Calculations on Bi12HfO20 [I23] (+3.6% biaxial strain in the (001) plane) with DFT (PBEsol) yield an effective mass of electrons of 0.52 m0.
With DFT (r2SCAN), we obtain for Cr3Pt13 [Amm2] (remark: not the ground state) an E_form of -0.22 eV per atom.
With DFT (r2SCAN), we obtain for LaScO [#129] (on the lattice of LaAlO) a density of states N(E) averaged over approximately E_F ± 0.2 eV of 0.838 states/eV per atom, a G_VRH of 23.62 GPa, an aggregate Young's modulus Y (VRH) of 64.52 GPa, a single-crystal elastic constant C11 of 111.5 GPa, a single-crystal elastic constant C12 of 76.33 GPa and a single-crystal elastic constant C13 of 53.26 GPa.
Calculations on germanium disulfide [#122] (+1.5% uniaxial strain along [001]) with hybrid DFT (HSE06) yield a mean ε_trans of -0.770 %.